## AlFI2 adsorbed on Al-terminated D023-ZrAl3(110)
detailed balance with unit sticking on optB88-vdW//rev-vdW-DF2 results
remark: the same calculation in rev-vdW-DF2 missed its lab check on binding energies
log10 of the desorption rate constant in s⁻¹ (200 °C): -9.4
log10 of the desorption rate constant in s⁻¹ (300 °C): -4.7
log10 of the desorption rate constant in s⁻¹ (400 °C): -1.5

## AlI adsorbed on Al/Cu-terminated θ-CuAl₂(101)
detailed balance with unit sticking on RPBE//rev-vdW-DF2 results
remark: the same calculation in rev-vdW-DF2 missed its lab check on binding energies
log10 of the desorption rate constant in s⁻¹ (200 °C): -1.8
log10 of the desorption rate constant in s⁻¹ (300 °C): 1.3
log10 of the desorption rate constant in s⁻¹ (400 °C): 3.4

## CH3F adsorbed on Hf/N-terminated HfN(100)
detailed balance with unit sticking on rev-vdW-DF2 results
remark: this method missed its lab check on binding energies
log10 of the desorption rate constant in s⁻¹ (200 °C): 10.5
log10 of the desorption rate constant in s⁻¹ (300 °C): 11.2
log10 of the desorption rate constant in s⁻¹ (400 °C): 11.7

## Si-terminated HfSi(210) slab with SiF₂I₂ adsorbed (bulk axes b < c < a)
detailed balance with unit sticking on RPBE//rev-vdW-DF2 results
remark: the same calculation in rev-vdW-DF2 missed its lab check on binding energies; an adsorbate has partly split
log10 of the desorption rate constant in s⁻¹ (200 °C): 10.2
log10 of the desorption rate constant in s⁻¹ (300 °C): 11.2
log10 of the desorption rate constant in s⁻¹ (400 °C): 12.0

## AlFI₂ adsorbate on Ni₂Al₃(10-11), Al-terminated
detailed balance with unit sticking on rev-vdW-DF2 results
remark: this method missed its lab check on binding energies
log10 of the desorption rate constant in s⁻¹ (200 °C): -11.8
log10 of the desorption rate constant in s⁻¹ (300 °C): -6.8
log10 of the desorption rate constant in s⁻¹ (400 °C): -3.4

## EtCpH adsorbed on Al-terminated NiAl(100), EtCpH: 1-ethylcyclopentadiene
detailed balance with unit sticking on optB88-vdW//rev-vdW-DF2 results
remark: the same calculation in rev-vdW-DF2 missed its lab check on binding energies
log10 of the desorption rate constant in s⁻¹ (200 °C): -10.6
log10 of the desorption rate constant in s⁻¹ (300 °C): -5.4
log10 of the desorption rate constant in s⁻¹ (400 °C): -1.8

## IrCp(CO)2 adsorbed on Ir(100)
detailed balance with unit sticking on optB88-vdW//rev-vdW-DF2 results
remark: the same calculation in rev-vdW-DF2 missed its lab check on binding energies; an adsorbate's ring lies on the surface, and has nearly left its metal
log10 of the desorption rate constant in s⁻¹ (200 °C): -29.1
log10 of the desorption rate constant in s⁻¹ (300 °C): -20.7
log10 of the desorption rate constant in s⁻¹ (400 °C): -14.8

## SiH3CH3 adsorbed on Si-terminated Mo5Si3(110)
detailed balance with unit sticking on optB88-vdW//rev-vdW-DF2 results
remark: the same calculation in rev-vdW-DF2 missed its lab check on binding energies; some starts fell apart, so it may be short-lived
log10 of the desorption rate constant in s⁻¹ (200 °C): 4.7
log10 of the desorption rate constant in s⁻¹ (300 °C): 6.8
log10 of the desorption rate constant in s⁻¹ (400 °C): 8.2

## PF3 adsorbed on Al/Ru-terminated RuAl(110)
detailed balance with unit sticking on rev-vdW-DF2 results
remark: this method missed its lab check on binding energies
log10 of the desorption rate constant in s⁻¹ (200 °C): -4.4
log10 of the desorption rate constant in s⁻¹ (300 °C): -0.8
log10 of the desorption rate constant in s⁻¹ (400 °C): 1.7

## adsorbed CF₂O on Rh(100)
detailed balance with unit sticking on optB88-vdW//rev-vdW-DF2 results
remark: the same calculation in rev-vdW-DF2 missed its lab check on binding energies; some starts fell apart, so it may be short-lived
log10 of the desorption rate constant in s⁻¹ (200 °C): 9.1
log10 of the desorption rate constant in s⁻¹ (300 °C): 10.4
log10 of the desorption rate constant in s⁻¹ (400 °C): 11.4

## SiF₃CH₃–NiSi(010) adsorption system (nickel/silicon surface termination, Miller indices in the b < a < c setting)
detailed balance with unit sticking on optB88-vdW//rev-vdW-DF2 results
remark: the same calculation in rev-vdW-DF2 missed its lab check on binding energies
log10 of the desorption rate constant in s⁻¹ (200 °C): 12.1
log10 of the desorption rate constant in s⁻¹ (300 °C): 12.6
log10 of the desorption rate constant in s⁻¹ (400 °C): 12.9

## Mo(C6H6)2 adsorbed on Mo/N-terminated β-Mo2N(001)
detailed balance with unit sticking on r²SCAN+rVV10//rev-vdW-DF2 results
remark: the same calculation in rev-vdW-DF2 missed its lab check on binding energies; an adsorbed state has a lower form, perhaps behind a barrier
log10 of the desorption rate constant in s⁻¹ (300 °C): 0.3
log10 of the desorption rate constant in s⁻¹ (400 °C): 2.8